Calculated properties

compound, case, theory, remark, result
monolayer GeS (SnS type), "at -2% strain along the zigzag axis with the other axis held, in a form with the cell's two metals shifted opposite ways, on the polar form's lattice", r2SCAN+rVV10, "not checked against measurements; the gap closes away from the polar form, so it's sensitive to the k-mesh", total-energy difference E − E(polar) 261.48 meV per 4-atom cell
amorphous Al2O3 surface with an OH density of 7.2 nm⁻², "MoO2Cl2 adsorbed on a full inhibitor layer of methanesulfonic acid (bound by MeSO3H + OH* → CH3SO3* + H2O; 3.6 per nm²), less one molecule per cell,, 1.11 nm² cell", rev-vdW-DF2//r2SCAN+rVV10, not checked against measurements; includes a rearrangement of the surface; one patch of a glass that a learned potential made; the slab has a lower form, non-dissociative adsorption energy (negative if bound) -1.04 eV
reaction Ru(cyclo[C(CHCH3)CHCHCHCH])* → Ru* + cyclo[C(CHCH3)CHCHCHCH]* on Al-terminated RuAl(100) precovered with 7.4 Al per nm², 1.07 nm² cell, rev-vdW-DF2, this method puts whole depositions too far uphill; an adsorbed state may be short-lived, reaction energy with each species adsorbed separately 1.12 eV
α-quartz silica, "V_Si–C_Si pair, charge -3, spin 1/2, about C1 symmetry, nucleus: O with 2 Si at 1.60 to 1.62 Å, part of the defect, 3.67 Å from the atom with the most spin", PBEsol on HSE06 geometries, "HSE06, which gave the structure, may spread the hole too far", "¹⁷O hyperfine coupling (A_xx + A_yy + A_zz)/3 0.05 MHz; axial component of the ¹⁷O hyperfine tensor, (A∥ − A_iso)/2 -0.17 MHz; ¹⁷O quadrupole coupling constant -5.46 MHz; spin density integrated over the atom's Voronoi cell 0.000 electrons"